{"formula": "hexagonal gallium mononitride", "case": "Re atom occupying a Ga lattice site", "xc": "HSE06", "dNN(Re–N) at q = +1 [angstrom]": 1.91, "off-center distance of the Re dopant, charge state +1 [angstrom]": 0.17, "dNN(Re–N) at q = 0 [angstrom]": 1.98, "off-center distance of the Re dopant, charge state 0 [angstrom]": 0.22}